Compound, Symmetry, System, Functional, Remark, Change in total magnetic moment of the cell on adding one O atom [Bohr magnetons]
DyBiSbAsSe6, P21/m, interstitial O, r2SCAN+rVV10, 4f moments left out, 0.00